Computed values

Si(110)–SiO₂ interface, interstitial H (charge +1; 1.7 Å into the Si from the interface; nearest its centre are H at 0.0 Å, Si at 1.6 Å and Si at 1.6 Å) in a stack by PBEsol on HSE06 geometries (remark: atoms' shifts narrowly missed their lab check; one small model of the interface) → defect-induced ΔEB(Si 2p) (initial state, one atom 1.6 Å from the defect center, lower of 2 distinct values there) 1.15 eV, initial-state Si 2p BE shift due to the defect for the atom with the higher of 2 distinct values 1.6 Å from its center 1.25 eV, defect-induced O 1s BE shift in the initial-state approximation (one atom, 2.5 Å from the defect center) 0.86 eV, defect-induced O 1s BE shift in the initial-state approximation (one atom, 2.6 Å from the defect center) 0.88 eV, defect-induced Si 2p BE shift in the initial-state approximation (one atom, 2.7 Å from the defect center) 0.48 eV, defect-induced Si 2p BE shift in the initial-state approximation (one atom, 2.9 Å from the defect center) 0.50 eV
HfO₂/SiO₂ gate stack on Si₀.₇₅Ge₀.₂₅(001) biaxially strained to Si, Si dangling bond (backed by one Ge, one O and one Si) with added S (charge -1; 0.2 Å into the Si0.75Ge0.25 from the Si0.75Ge0.25/SiO2 interface at the channel's upper face; nearest its centre are S at 1.0 Å, Si at 1.0 Å and O at 2.4 Å) in a stack by PBEsol on HSE06 geometries (remark: atoms' shifts narrowly missed their lab check; one small model of the interface; the alloy is an ordered stand-in) → defect-induced Si 2p BE shift in the initial-state approximation (one atom, 1.0 Å from the defect center) -0.39 eV, defect-induced O 1s BE shift in the initial-state approximation (one atom, 2.4 Å from the defect center) -0.38 eV, defect-induced Ge 2p BE shift in the initial-state approximation (one atom, 2.7 Å from the defect center) -0.43 eV, defect-induced Si 2p BE shift in the initial-state approximation (one atom, 2.8 Å from the defect center) -0.42 eV, defect-induced O 1s BE shift in the initial-state approximation (one atom, 3.0 Å from the defect center) -0.32 eV, defect-induced O 1s BE shift in the initial-state approximation (one atom, 3.2 Å from the defect center) -0.34 eV
amorphous SiO2 on amorphous InGaZnO4 (model 2), O vacancy with added H (charge +1; 0.1 Å into the amorphous SiO2 from the interface; nearest its centre are H at 0.0 Å, Si at 1.5 Å and O at 2.4 Å) in a stack by PBEsol on HSE06 geometries (remark: atoms' shifts narrowly missed their lab check; one small model of the interface; includes a wider rearrangement of the stack) → defect-induced Si 2p BE shift in the initial-state approximation (one atom, 1.5 Å from the defect center) -0.11 eV, defect-induced O 1s BE shift in the initial-state approximation (one atom, 2.4 Å from the defect center) 0.29 eV, defect-induced O 1s BE shift in the initial-state approximation (one atom, 2.5 Å from the defect center) 0.26 eV, defect-induced ΔEB(O 1s) (initial state, one atom 2.6 Å from the defect center, lower of 2 distinct values there) 0.19 eV, initial-state O 1s BE shift due to the defect for the atom with the higher of 2 distinct values 2.6 Å from its center 0.42 eV, defect-induced O 1s BE shift in the initial-state approximation (one atom, 2.9 Å from the defect center) 0.26 eV